Calculated properties

| compound | space group | case | functional | remark | result |
|---|---|---|---|---|---|
| bilayer of α-In2Se3-type In2Te3 (fourfold side down) in AbBcA CaAbC stacking | - | stacking notation starts at the bottom, capitals mark anions | optB86b-vdW | not checked against measurements; rough, as the gap is nearly or fully closed; a layer's own planes slip at some shifts, so it may keep its form only by symmetry | calculated energy band gap 0.05 eV |
| tantalum diboride (TaB₂) | P6/mmm, no. 191 | Mgᵢ diffusion | r2SCAN | - | QTAIM charge of Mg in the ground-state configuration 1.54 e; m_Mg, lowest-energy state 0 μ_B; relaxation volume Ω_rel of the lowest-energy state 23.6 Å3; closest Mg-B contact in the lowest-energy structure 2.03 angstrom; closest Mg-Ta contact in the lowest-energy structure 2.61 angstrom |
| Me-amd ligand loss from AlH(Me-amd)* to give AlH* and Me-amd* on the (0001) surface of cobalt | - | Me-amd: N,N'-dimethylacetamidinate | harmonic transition-state theory on r2SCAN+rVV10//rev-vdW-DF2 | the same calculation in rev-vdW-DF2 missed its lab check on barriers | decadic logarithm of the forward rate coefficient in s⁻¹ at 200 °C 0.0; decadic logarithm of the forward rate coefficient in s⁻¹ at 300 °C 1.7; decadic logarithm of the forward rate coefficient in s⁻¹ at 400 °C 2.9; common logarithm of the rate constant of the back reaction in s⁻¹ per site, at 300 °C and unit coverages 9.7 |
| HfZrO4 | Pc | N on O's site next to N on O's site, polar orthorhombic phase, Hf and Zr in alternate (001) planes, charge -1, spin 1/2, on the O site with 2 Hf and 1 Zr at a mean 2.11 Å and the O site with 2 Hf and 2 Zr at a mean 2.19 Å, about C1 symmetry, nucleus: N with 2 Zr at 2.09 to 2.20 Å and 2 Hf at 2.11 to 2.18 Å, part of the defect, 2.84 Å from the atom with the most spin | r2SCAN on HSE06 geometries | this charge is never the stable one; in a test radical the isotropic part was over 25% off the all-electron value | isotropic hyperfine parameter A_iso of ¹⁴N 7.98 MHz; nitrogen-14 anisotropic hyperfine parameter (A∥ − a)/2 3.95 MHz |